First-principles data

Task: estimate the DFT-LDA result for a neutral Al monovacancy (V_Al) (site 2 of 2) in GaAl2 in No. 15 (36-atom cell).
Answer: N(E) within ~0.4 eV of EF 0.397 states/eV per atom

Q: What does DFT (r2SCAN) give for CuZnO2 in P-4m2 (under +1% of biaxial strain in the (001) plane)?
A: The N(E) within ~0.4 eV of EF is 0.574 states/eV per atom.